2H-MoTe2 (space group P63/mmc), La on Mo's site, in the growth that favours it most, with chemical potentials relative to the elements of -4.19 eV for La and -0.2 eV for Mo by r²SCAN+rVV10 with HSE06 band edges (remark: not checked against measurements) => formation energy at the VBM for charge state 0 3.82 eV, formation energy at the VBM for charge state -1 4.33 eV, formation energy at the VBM for charge state -2 5.11 eV, formation energy at the VBM for charge state -3 6.15 eV, formation energy with the Fermi level at midgap 3.73 eV
clean C54-TiSi$_2$(001), surface Ti atom (bonded to 8 Si, and to N of the adsorbate; 0.1 Å above the adsorbate-free surface's top heavy atom) beside reacted ZrCp(NMe2)3 (split into C9H17N2Zr (on Si and Ti) and C2H6N (on Ti)), adsorbed at a surface density of 0.64 × 10¹⁴ per cm² by PBEsol ΔSCF on r²SCAN+rVV10 geometries (remark: its lab check passed, but had no case like this; the thin slab distorts; the surface is metastable, as it has a lower form; other products may be lower) => Ti 2p3/2 core-level shift with respect to the substrate line 0.70 eV
Si dangling bond (three O back bonds) near the interface of SiO$_2$ with the polar faces of 4H-SiC, 4.6 Å into the amorphous SiO2 from interface 1, the Si face, (0001), of 4H-SiC against SiO2, total charge +1, reaction: Si-H → bare Si + H on a nearby anion by HISS (remark: one path at one site in one model; the products have a lower arrangement; the same calculation in HSE06 missed its lab check) => reverse barrier 0.77 eV
monoclinic HfO2(001) between Ti3AlC(001) electrodes, O atom (bonded to 2 Hf at 1.97 to 2.04 Å and 1 La at 2.41 Å; bonded to the added La; 2.7 Å into the monoclinic HfO2(001) from the electrode's outer plane) at La on Ti's site (0.5 Å outside the electrode's outer plane) in a stack by PBEsol ΔSCF on r²SCAN geometries (remark: atoms' shifts narrowly missed their lab check; one small model of the interface; atoms move off their sites; the stack's own moments are left out; the shift's zero is unsure by a few tenths of an eV) => O 1s CLS vs. the average BE 3–5.5 Å from the metal in defect-free m-HfO$_2$(001) -0.90 eV, O 1s core-level shift in the initial-state approximation, referenced to the average over sites 3–5.5 Å from the metal in defect-free m-HfO$_2$(001) -0.53 eV, final-state part of the O 1s CLS vs. the mean line in pristine m-HfO$_2$(001) at 3–5.5 Å from the metal -0.37 eV
Si on Ga's site with added H near the interface of Al2O3 on cation-terminated In0.5Ga0.5As(001), d = 3.7 Å into In$_{0.5}$Ga$_{0.5}$As, measured from interface 1 (Al$_2$O$_3$ on the upper, cation-terminated (001) face of In$_{0.5}$Ga$_{0.5}$As) by r2SCAN meta-GGA (remark: one site in one model; the passivant doesn't stay bonded at the defect; includes a wider rearrangement of the stack; the same calculation in HSE06 missed its lab check) => trap energy E$_T$ − E$_V$ for the +2/0 transition, with respect to the In$_{0.5}$Ga$_{0.5}$As valence band 0.19 eV
homogeneous gas reaction in which ScH$_2$Br and SiH$_4$ swap ligands to yield ScH$_3$ and SiH$_3$Br by PW6B95-D3(BJ)//ωB97X-D3(BJ) (remark: not checked against measurements) => enthalpy change of the reaction at 298 K 150.6 kJ/mol
Ge-doped (11$\bar{2}$3)[1$\bar{1}$00] symmetric tilt GB in hcp Ru, one segregated atom for every 0.83 nm² of boundary by r2SCAN meta-GGA (remark: not checked against measurements; the host has moments that may be an artifact) => E(solute at its most stable site on either fracture surface) − E(solute on a substitutional site in bulk Ru) -2.52 eV
non-crystalline In-Zn oxide of metal composition In:Zn = 5:1, O atom (bonded to 4 In at 2.10 to 2.41 Å), defect-free, melt-quenched sample 7 by r2SCAN meta-GGA (remark: such values missed their lab check; a learned potential made the glass; the sign means little, as η is near 1) => ¹⁷O quadrupole coupling C_Q (eQV_zz/h) 3.18 MHz, EFG tensor asymmetry 0.92
monoclinic zirconium dioxide, Sc substitutional on Zr adjacent to an Y substitutional on Zr (ScZr–YZr), charge -1, spin 1/2, about C1 symmetry, nucleus: Y with 7 O at 2.16 to 2.36 Å, part of the defect, 2.36 Å from the atom with the most spin by DD-PBE0 on HSE06 geometries (remark: this charge is never the stable one; the isotropic part lacks core polarization) => isotropic part of the ⁸⁹Y hyperfine tensor 3.45 MHz, axial component b of the ⁸⁹Y hyperfine tensor (where A∥ = a + 2b) 0.13 MHz
the reaction CH3OH* → CH2OH* + H* on Al-terminated NiAl(100) by RPBE//rev-vdW-DF2 => activation barrier relative to the adsorbed reactant 1.37 eV, E$_a$,app (from the gas-phase reactant) 0.85 eV
slab of Ge(111) whose top-layer atoms are each capped with one H, etch step (*Ge)Ge(OH)3 + H2O(g) → *GeH + Ge(OH)4(g) (H2O breaking the last Ge-Ge back bond; once the site has reacted with 2 H2O), 1.25 nm² slab model by transition-state theory on rev-vdW-DF2//r²SCAN+rVV10 (remark: r2SCAN+rVV10 missed its lab check on barriers) => common logarithm of the rate in s⁻¹ per empty site for crossing the barrier from the gas at 1 Torr and 25 °C -17.1, common logarithm of the rate in s⁻¹ per empty site for crossing the barrier from the gas at 1 Torr and 250 °C -9.0, common logarithm of the rate in s⁻¹ per empty site for crossing the barrier from the gas at 1 Torr and 600 °C -4.6, log10 of the rate constant in s⁻¹ for reaction from the adsorbed state at 25 °C -13.5, log10 of the rate constant in s⁻¹ for reaction from the adsorbed state at 250 °C -2.6, log10 of the rate constant in s⁻¹ for reaction from the adsorbed state at 600 °C 3.1
polar orthorhombic hafnia (space group Pca2$_1$), La substitutional on Hf (LaHf), charge +1, spin 1, about C1 symmetry, nucleus: Hf with 7 O at 2.02 to 2.23 Å, 2.19 Å from the atom with the most spin by DD-PBE0 on HSE06 geometries (remark: a lower, rearranged state exists; the defect's images may have set the spin's place; the electron may be partly the host's own) => Voronoi atomic spin population ρ -0.017 electrons
Mo-site Sn in amorphous Mo$_2$C, mean of the per-site values by RPBE on r²SCAN geometries (remark: not checked against measurements; a learned potential made the glass) => E$_f$ of the substitutional defect relative to bulk Sn and bulk Mo 1.42 eV
ordered ZnSe$_{0.25}$S$_{0.75}$ (space group P$\bar{4}$3m), P substitutional on S (PS), ordered alloy by HSE06 hybrid DFT (remark: not checked against measurements) => FWHM at 300 K of the luminescence from electron capture by a centre of charge 0 0.38 eV
S diffusion along the Σ27 (115)[1-10] symmetric tilt grain boundary in fcc Cu by r2SCAN meta-GGA (remark: this method missed its lab check) => substitutional S energy relative to the most stable S site there 0.00 eV, relative energy of the substitutional S–vacancy pair on Cu sites, referenced to the most stable S state there 0.43 eV, energy penalty for S as an interstitial or interstitialcy relative to its most stable state there 0.39 eV
amorphous indium gallium zinc oxide with an atomic ratio of In:Ga:Zn = 2:3:1, O atom (bonded to 1 In and 2 Ga at 1.82 to 2.10 Å), defect-free, melt-quenched sample 7 by HSE06 on r²SCAN geometries (remark: such values missed their lab check; a learned potential made the glass) => ¹⁷O quadrupole coupling C_Q (eQV_zz/h) 5.40 MHz
diamond cubic silicon, Au at a substitutional site adjacent to a Li interstitial (Au$_\text{Si}$–Li$_\text{i}$), ground-state structure at each charge state q by r2SCAN meta-GGA => V$_{rel}$ (q = -1, E$_F$ = VBM) 8.6 Å³, Ω$_{rel}$ for q = -1 with E$_F$ at the conduction-band minimum 11.5 Å³, (dE_f/dε_∥)_min over orientations, (001) biaxial strain, tension positive, q = -1, E$_F$ = E$_{VBM}$ -76 meV/%, maximum dE_f/dε over defect orientations for biaxial tensile strain in the (001) plane, q = -1, E$_F$ at the VBM -61 meV/%, rate of change of the formation energy with uniaxial-stress tensile strain along [110], q = -1, Fermi energy at the valence band edge, lowest value over orientations -62 meV/%, formation energy change per unit tensile strain under [110] uniaxial stress, highest value over orientations, q = -1, E$_F$ at the valence band maximum 4 meV/%
a rearranged form of fluorinated α-Al2O3(1-102), with terminal F and bridging F, after replacing 2.5 O per nm² by 2 F each, 1.22 nm² cell by r²SCAN+rVV10 (remark: a rebuilt layer, which a real surface needn't reach; from a provisional projection) => ICOHP_avg of unbroken back bonds to F and O (pre-modification, surface Al that bonds to 1 added F) -5.42 eV, ICOHP averaged over the intact back bonds from surface Al carrying 1 added F to its F and O neighbors, after modification -4.96 eV
the reaction MoF6* → MoF5* + F* on Si-terminated tetragonal MoSi2(112) precovered with 7.3 F per nm², 1.24 nm² cell by RPBE//rev-vdW-DF2 (remark: the surface itself rearranges; the layer rearranges into a higher form than its reference, and a lower one may exist; may include a further rebuilding of the surface; any barrier to entering the layer is left out; the saddle is mainly another motion than the bond's breaking) => E$_a$,app (from the gas-phase reactant) 0.59 eV
amorphous Ga-Zn oxide (Ga:Zn = 1:5), 9 O atoms (those within 4 Å of the defect) at an O vacancy (charge +2; the missing O was bonded to 1 Ga and 2 Zn; nearest metals Zn at 1.8 Å, Zn at 1.8 Å, Ga at 2.9 Å, Zn at 3.1 Å and Zn at 3.5 Å) by r2SCAN meta-GGA (remark: not checked against measurements; a learned potential made the glass; without the cell's charged background, about 0.2 eV higher per unit of positive charge) => mean initial-state chemical shift in O 1s binding energy with respect to the same sites in the defect-free host 0.20 eV
the aqueous reaction H3PO4 + Si(OH)2(OSiH3)(CH2CH2CF3) → Si(OH)2(CH2CH2CF3)(OP(O)(OH)2) + SiH3(OH), undissociated molecules at 1 mol/L in pure water, no explicit solvent by r²SCAN-D4/SMD//B3LYP-D4 (remark: checked against only a few measurements) => change in Gibbs energy on reaction at 25 °C 11.4 kJ/mol
AlN(0001) surface with three F atoms per four surface Al atoms, surface F atom (bonded to 2 Al; 0.5 Å below the adsorbate-free surface's top heavy atom) beside reacted CF2 (split into C (on Al and N) and 2 × F (on Al)), adsorbed at a surface density of 1.00 × 10¹⁴ per cm² by r²SCAN+rVV10 (remark: the slab has an unscreened polarization field; other products may be lower) => d$_{min}$(F–Al) 1.85 Å, F-Al bond length (max) 1.96 Å
gaseous AlCl(OiPr), name: chloro(isopropoxo)aluminium by binary-encounter-Bethe (BEB) theory on G0W0 levels//ωB97X-D3(BJ) (remark: not checked against measurements) => ⟨σ$_{ion}$ v⟩ for Maxwellian electrons at kT_e = 2 eV 4.3e-16 m³/s, ⟨σ$_{ion}$ v⟩ for Maxwellian electrons at kT_e = 3 eV 3.5e-15 m³/s, ⟨σ$_{ion}$ v⟩ for Maxwellian electrons at kT_e = 5 eV 2.3e-14 m³/s, ⟨σ$_{ion}$ v⟩ for Maxwellian electrons at kT_e = 10 eV 1.2e-13 m³/s
a 6-atom Ir cluster on α-cristobalite SiO2(101) with 2.4 OSiMe3 and 2.4 OH per nm² by r²SCAN+rVV10 (remark: this method missed its lab check; reactions weren't searched for, so a lower one may exist) => energy of a surface-bond-breaking form relative to the ground-state intact form -1.37 eV